| Formula | System | Theory | Remark | Fermi contact term for ¹¹⁵In [MHz] | A_min(¹¹⁵In) (hyperfine principal value of smallest magnitude) [MHz] | ¹¹⁵In A-tensor principal value (middle by absolute value) [MHz] | Largest-magnitude principal value of the ¹¹⁵In hyperfine tensor [MHz] |
|---|---|---|---|---|---|---|---|
| a-InGaZnO4 at a low density of 4.75 g/cm³ | In atom (neighbours O at 2.05, 2.05, 2.11, 2.17 and 2.38 Å; nearest metal In at 3.16 Å; 3.01 Å from the defect) at an O vacancy (charge +1; the missing O was bonded to 3 In; nearest metals In at 2.2 Å, In at 2.3 Å, In at 3.0 Å, Zn at 3.2 Å and In at 3.7 Å) | LAK on r²SCAN geometries | not checked against measurements; a learned potential made the glass; the isotropic part lacks core polarization; this form is never the stable one in HSE06 | 201 | 201 | 201 | 203 |